{"compound": "GaIn2ScO6", "space_group": "R3", "method": "WC", "mixing enthalpy with respect to R3 ScIn3O6 and R3 ScGa3O6 [meV per atom]": 16.66}